DFT results

Calculations on Si substituting for Hf next to W substituting for Hf in monoclinic hafnium dioxide in #14 (charge -1, spin 1/2, about C1 symmetry, nucleus: O with 1 W at 2.06 Å and 2 Hf at 2.09 to 2.14 Å, 2.06 Å from the atom with the most spin) with r2SCAN on HSE06 geometries (remark: may be spin-contaminated; in a test radical the isotropic part was over 25% off the all-electron value) yield an isotropic ¹⁷O hyperfine coupling a of 47.4 MHz and an axial ¹⁷O hyperfine coupling b (A∥ = a + 2b) of 5.90 MHz.